Simulation summary

DFT (r2SCAN) gives monolayer SnGeSSe in the SnS structure (Ge, Se above, Sn, S below) (in a form with the cell's two metals shifted opposite ways, on the polar form's lattice) (remark: not checked against measurements) a total energy minus that of the polar form of 167.04 meV per 4-atom cell.
HSE06//r²SCAN+rVV10 predicts that the reaction Cl(g) → Cl(surface) on Cl-adsorbed Si(111) (θ = 3.9 Cl/nm², clean starting surface: 2×2 with adatoms and rest atoms) (periodic surface cell, 1.53 nm² in area) (remark: r2SCAN+rVV10 missed its lab check on metals) has an average reaction energy from zero to this coverage of -3.99 eV.
DFT (r2SCAN) gives a Zn atom (bonded to 4 O; 3.48 Å from the defect) at an O vacancy with one H 3.6 Å away (charge -1; as H on metal; the missing O was bonded to 3 In and 1 Ga; the metals nearest to the vacant site are Zn at 1.5 Å, Ga at 1.6 Å, In at 2.5 Å, Zn at 2.8 Å and Zn at 3.5 Å) in amorphous InGaZnO_x (In/Ga/Zn molar ratio 3/1/2) (remark: such values missed their lab check; a learned potential made the glass; it may ionize in a larger cell; metals trap two of the electrons, and in HSE06 such forms are almost never as stable as charge +1) a ⁶⁷Zn C_Q of 17.1 MHz and an asymmetry parameter η of the electric field gradient tensor of 0.39.
HISS gives Zn on Si's site near the interface of amorphous SiO2 on amorphous InGaZnO4 (5.3 Å into the amorphous SiO2 from interface 1, at a site bonded to 4 O) (remark: one site in one model; a metastable level in HSE06; involves a charge at which the stack's own anions bond to each other; the same calculation in HSE06 missed its lab check) a 0/-1 CTL referenced to the VBM of amorphous InGaZnO4 of 3.26 eV.
DD-PBE0 on HSE06 geometries predicts that Zr substituting for Hf neighboring Al substituting for Hf (Zr_Hf–Al_Hf) in monoclinic HfO2 in P2_1/c (charge 0, spin 1/2, about C1 symmetry, nucleus: O with 3 Hf at 2.02 to 2.16 Å, 2.93 Å from the atom with the most spin) (remark: a lower, rearranged state exists) has a ¹⁷O isotropic hyperfine coupling constant of -3.67 MHz, an electron–nuclear dipolar coupling constant T for ¹⁷O (A∥ = A_iso + 2T) of -4.41 MHz, a ¹⁷O nuclear quadrupole coupling e²Qq/h of -0.98 MHz and a net unpaired spin inside the atomic Voronoi polyhedron of 0.024 electrons.
r²SCAN ΔSCF on r²SCAN+rVV10 geometries gives a Mg atom (in C5H5Mg; bonded to 5 C, and to 2 O of the surface) of the adsorbed product of the step O-H* + MgCp2 → O-Mg(C5H5)* + CpH on (2×1)-reconstructed Ge(100) surface with one Ge–OH and one Ge–H per dimer, all Ge–OH on the same side of the row (0.78 nm⁻² coverage) (remark: not checked against measurements; the product may have lower forms) a Mg 2p3/2 binding energy shift with respect to the Mg atom bonded to 10 C in MgCp2 vapour of -1.57 eV, an initial-state part of the Mg 2p3/2 shift (relative to Mg bonded to 10 C in gaseous MgCp2) of -0.44 eV and a final-state (screening) part of the Mg 2p3/2 shift (relative to Mg bonded to 10 C in gaseous MgCp2) of -1.13 eV.
LAK on r²SCAN geometries predicts that an O atom (bonded to 2 In and 2 Zn; 3.58 Å from the defect) at an O vacancy holding one H (charge +1; as H on metal; the missing O was bonded to 1 In and 3 Zn; nearest metals Zn at 1.9 Å, Zn at 2.0 Å, In at 2.3 Å, Zn at 2.6 Å and Zn at 3.4 Å) in amorphous indium zinc oxide with an atomic In:Zn ratio of 1:2 (remark: such values missed their lab check; a learned potential made the glass) has a nuclear quadrupole coupling constant C_Q of ¹⁷O of -3.53 MHz.
r²SCAN + T-matrix and Boltzmann transport gives Co substituting for Al (Co_Al) in wurtzite AlN (charge state +2, free-carrier scattering neglected, directionally averaged) (remark: this method missed its lab check on dopants that give free carriers; the defect's scattering is probably a little low) a defect concentration for a 10% reduction in lattice thermal conductivity at 300 K of 7.5e+18 per cm³ and a defect concentration for a 50% reduction in lattice thermal conductivity at 300 K of 1.1e+20 per cm³.
DFT (PBEsol) gives an ordered alloy with Au on 1 of 16 Mo sites in Mo in Im-3m (neutral Mo15Au cell of symmetry Pm-3m, in tension along [100], other stresses relaxed) a true tensile stress σ at ε = 1% of 2.94 GPa, a true tensile stress σ at ε = 2.5% of 7.00 GPa, a true tensile stress σ at ε = 5% of 12.9 GPa, a true tensile stress σ at ε = 7.5% of 17.4 GPa, a true tensile stress σ at ε = 8.8% of 19.0 GPa and a true tensile stress σ at ε = 10% of 20.0 GPa.
DFT (PBEsol) predicts that the band of the O-H stretch of weakly hydrogen-bonded OH bonded to Hf and two La (one mode per cell) at the reacting site after the step O-H* + O-HfCl3* → (O)2HfCl2* + HCl (earlier: HfCl4 binds at O-H and loses Cl as HCl) on hydroxylated hexagonal La2O3(0001), with 10.0 OH per nm² (1.2 nm² cell) (remark: not checked against measurements; one of several forms of this termination; the product may have lower forms; rough, from few k-points) has a sum of the two in-plane components of the infrared intensity per cell of 1400 km/mol.
r²SCAN+rVV10 predicts that free-standing monolayer 1H-MoS2 with a 21.8°, S-S-bonded 5-7 tilt boundary and one adsorbed Cs atom (adsorption site, 120-atom periodic sheet) (remark: the cell has a second, opposite boundary; the spin state depends on the k-mesh) has a highest occupied level relative to vacuum on the atom side of -4.73 eV and an energy of the lowest unoccupied state referenced to the atom-side vacuum level of -4.67 eV.
harmonic transition-state theory on RPBE//rev-vdW-DF2 gives the reaction CH3N* → CH2N* + H* on Al/Cu-terminated η2-CuAl(001) (axes b < c < a) a decadic logarithm of the forward rate coefficient in s⁻¹ at 200 °C of 8.8, a decadic logarithm of the forward rate coefficient in s⁻¹ at 300 °C of 9.4, a decadic logarithm of the forward rate coefficient in s⁻¹ at 400 °C of 9.9 and a common logarithm of the rate constant of the back reaction in s⁻¹ per site, at 300 °C and unit coverages of 10.0.
rev-vdW-DF2 gives the band of the bend of NH bonded to two Si (5 modes per cell) at the reacting site before the step N-H* + HfCl4 → N-HfCl3* + HCl on β-Si3N4(10-10) with 4.5 NH2 and 4.5 NH per nm² (1.3 nm² cell) (remark: such values missed their lab check in r2SCAN+rVV10) an intensity-weighted average harmonic wavenumber of 1139 cm⁻¹.
LAK on r²SCAN geometries predicts that an O atom (bonded to 4 In at 2.09 to 2.27 Å) in amorphous form of In2O3 (quenched structure 5, no defects) (remark: such values missed their lab check; a learned potential made the glass) has a nuclear quadrupole coupling constant C_Q of ¹⁷O of 2.68 MHz.
DD-r²SCAN gives Ru substituting for Ti (Ru_Ti) in rutile (TiO2) (net spin moment: 3 μB for charge +1, 2 μB for charge 0, metastable defect configuration for charge +1) (remark: depends on the cell's size; from an extrapolated curve; such barriers missed their lab check, and real ones can be far lower) an electron capture barrier Eb (classical, CCD, initial charge state q = +1) of 0.27 eV.
hybrid DFT (HSE06) gives C on O's site next to interstitial K in α-quartz SiO2 in P3221 (charge +1, spin 1, about C1 symmetry, nucleus: O with 2 Si at 1.62 to 1.63 Å and 1 K at 3.21 Å, 2.74 Å from the atom with the most spin) a ¹⁷O isotropic hyperfine coupling constant of -12.7 MHz, an electron–nuclear dipolar coupling constant T for ¹⁷O (A∥ = A_iso + 2T) of -1.67 MHz, a ¹⁷O nuclear quadrupole coupling e²Qq/h of -5.26 MHz, a ηQ of 0.17, a net unpaired spin inside the atomic Voronoi polyhedron of 0.028 electrons and an atomic s spin population ρs (PAW sphere) of 0.003 electrons.
PBEsol on rescaled r²SCAN geometries predicts that a free-standing 1.14 nm thick (001) film of TaP in I4_1md (non-symmetric slab, 8 layers of atoms, tantalum-terminated upper face decorated with ordered fluorine adatoms (9 nm⁻²), at 300 K, current parallel to the less resistive <100> axis in the film plane) (remark: not checked against measurements) has a ballistic-limit G/W (chemical potential shift Δμ = -0.2 eV) of 9.10 G₀/nm, a ballistic-limit G/W (chemical potential shift Δμ = -0.1 eV) of 8.52 G₀/nm, a ballistic-limit G/W (chemical potential shift Δμ = +0.1 eV) of 6.38 G₀/nm and a ballistic-limit G/W (chemical potential shift Δμ = +0.2 eV) of 4.30 G₀/nm.
one-shot HSE06 on r²SCAN+rVV10 orbitals and geometries gives a free-standing (110) film of 6 cation layers cut from rutile (P42/mnm) TiO2 (2×1 cell, bare, doped with 1 Al for Ti and 1 F for O per 38 Å² cell, dopants in the middle layers) (remark: not checked against measurements) a solution energy (taking up corundum and HF and giving off rutile TiO2 and H2O) of -0.305 eV per Al.
hybrid DFT (HSE06) gives Al on Hf's site next to Ga on Hf's site in HfZrO4 in Pc (polar orthorhombic phase, Hf and Zr in alternate (001) planes, charge -1, spin 1/2, about C1 symmetry, nucleus: Hf with 7 O at 2.05 to 2.30 Å, 3.59 Å from the atom with the most spin) (remark: this charge is never the stable one) a net unpaired spin inside the atomic Voronoi polyhedron of 0.000 electrons and a d-orbital spin population in the atom's PAW sphere of 0.001 electrons.
rev-vdW-DF2 predicts that Cp–SiH bond breaking, cyclo[CH(SiH)CHCHCHCH]* → (Cp)* + SiH*, on Mo/Si-terminated tetragonal MoSi2 (110) (remark: not checked against measurements) has a ΔEr (each adsorbed species calculated separately) of 0.06 eV.
DFT (r2SCAN) gives an O atom (bonded to 2 Ga; 3.37 Å from the defect) at interstitial H (charge -1; as H on metal; nearest metals Ga at 1.8 Å, In at 2.1 Å, In at 2.4 Å, In at 3.3 Å and Ga at 3.5 Å) in amorphous indium gallium oxide with an atomic In:Ga ratio of 1:2 (remark: not checked against measurements; a learned potential made the glass; usually not the lowest form at this charge; includes a lasting rearrangement of the glass; without the cell's charged background, about 0.2 eV higher per unit of positive charge; with the core hole its sign may differ) an O 1s XPS binding energy shift (initial-state approximation) referenced to the mean of all O sites in the defect-free film of -1.00 eV and an initial-state contribution to the O 1s binding energy shift, referenced to the same atom with no defect present of -0.03 eV.
PBEsol on r²SCAN geometries predicts that Fe on Si's site in Ti5Si3 in P63/mcm (rich limits set by the pure elements or spontaneous vacancies, ignoring other compounds) (remark: not checked against measurements) has a solution energy of Fe under Ti-rich conditions, relative to bulk Fe of 0.13 eV and a solution energy of Fe under Si-rich conditions, relative to bulk Fe of 2.37 eV.
HSE06 on r²SCAN geometries gives an additional Ge atom in porous low-k organosilicate (SiCOH) containing two CH3 groups for every three Si (for q = 0, averaged over cells with only the lowest-energy site of each counted) (remark: not checked against measurements; the glass is a bond-switching model) a solution energy (atomic Ge reference) of -1.90 eV.
r²SCAN+rVV10 on rescaled r²SCAN geometries predicts that N trapped at a vacancy in Ag in Fm-3m (N adjacent to 5 Ag, relative to the vacancy-free host and N2 gas) (remark: not checked against measurements; a site further from the vacancy may bind it more) has a solution energy without ZPE correction of 3.89 eV and a dissolution energy with r2SCAN zero-point correction of 3.87 eV.
rev-vdW-DF2 gives the surface reaction SiH(ads) → H(ads) + Si(ads) on Pt(111) (remark: this method missed its lab check) an activation barrier relative to the adsorbed reactant of 0.78 eV.
r²SCAN with half a core hole predicts that an O atom (neighbours Ga at 1.83 Å (which has 4 O), Zn at 1.98 Å (4 O), In at 2.09 Å (5 O)) in amorphous InGaZnO4 with a low mass density of 4.75 g cm⁻³ (quenched structure 7, no defects, broadening of 1 eV, energy axis shifted so the ZnO peak matches experiment) (remark: such values missed their lab check; a learned potential made the glass) has an oxygen K-edge XAS onset (0.25 Mb cross-section threshold) of 531.47 eV, an E_centroid (O K-edge XAS, 528–548 eV) of 538.85 eV, an O K-edge XAS peak position (1st of 4 peaks) of 533.5 eV, an O K-edge absorption peak energy (2nd of 4 peaks) of 536.2 eV, an E_peak (O K-edge absorption, peak 3 of 4) of 538.9 eV and a X-ray absorption peak energy Ep (O K edge, 4th of 4 peaks) of 546.1 eV.
r²SCAN + a Boltzmann size-effect model gives YCoGe2 in Cmcm ((010) top surface, current in that plane and perpendicular to [001], single crystal with fully diffuse surfaces) (remark: not checked against measurements; its bulk resistivity comes from a calculation that missed its lab check) a 295 K resistivity of a square nanowire, 5 nm × 5 nm cross-section of 39.0 μΩ cm, a 295 K resistivity of a square nanowire, 10 nm × 10 nm cross-section of 27.5 μΩ cm and a 295 K resistivity of a square nanowire, 20 nm × 20 nm cross-section of 22.0 μΩ cm.
ωB97X-D3(BJ) gives the product adduct in the gas-phase ligand-exchange reaction of In(CH3)Cl2 with Al(CH3)3 to give In(CH3)2Cl and Al(CH3)2Cl (spin-zero state) a separation of the aluminum and chlorine atoms between which the reaction forms a bond of 2.29 Å and a Mayer bond index of the Al-Cl bond that the reaction creates of 0.67.
DFT (r2SCAN) predicts that interstitial P in zinc-blende GaP in F-43m (charge -1, C2 symmetry, further mode above the host's phonon bands: the 2nd highest of 2, largest on a P with 4 Ga as neighbours) has a harmonic vibrational frequency of 414 cm⁻¹.
HSE06 on r²SCAN geometries predicts that an O atom (bonded to 1 Ga and 2 Zn; 3.33 Å from the defect) at an O vacancy (charge 0; the missing O was bonded to 2 Ga and 1 Zn; nearest metals Ga at 1.4 Å, Ga at 1.7 Å, Zn at 2.1 Å, Ga at 3.5 Å and Ga at 3.8 Å) in amorphous gallium zinc oxide with an atomic Ga:Zn ratio of 2:1 (remark: such values missed their lab check; a learned potential made the glass) has a nuclear quadrupole coupling constant C_Q of ¹⁷O of 5.69 MHz.
r²SCAN+rVV10 predicts that the reaction Ti-O + HCl → Ti-Cl + H-O of one molecule with one Ti-O bond in amorphous SrTiO3 network (product, at a typical 1.83 Å Ti–O bond, attacked Ti bonded to 5 O, leaving O to 2 Ti and 2 Sr at 90°, 94° and 129° to the bond) (remark: a learned potential made the glass; other bonds change too; the molecule falls apart with no barrier; the attacked bond doesn't fully break) has a Ti–O distance for the scissile bond (attacked to departing atom) of 2.11 Å, a distance between the attacked Ti and the Cl of the molecule of 2.53 Å, a Cl(molecule)–H(transferred) distance of 3.71 Å and a separation between the departing oxygen and the hydrogen being transferred of 1.04 Å.
DFT (r2SCAN) predicts that Ru substituting for In (Ru_In) in InAl3As4 in P-43m (alloy with an ordered atomic arrangement) (remark: the spin is unsure) has a m_loc(Ru), q = -2, PAW-sphere projection of 1.81 μB.